Task: estimate the DFT-r2SCAN result for full-Heusler Fe₂TiGe [Fm3̄m, #225].
Answer: volume 11.8 A^3/atom